First-principles data

DFT-r2SCAN run on niobium vanadium aluminum boride Nb2VAlB8 (space group P6/mmm) finished: DOS at the Fermi level = 0.29 per eV per atom